First-principles data

* C40 MoSi2, Se(Si) defect: HSE06 shortest Se–Mo separation, defect charge +2 2.54 Å, magnitude of the Se displacement from its lattice site for defect charge +2 0.02 Å, shortest Se–Mo separation, defect charge 0 2.57 Å, magnitude of the Se displacement from its lattice site for defect charge 0 0.04 Å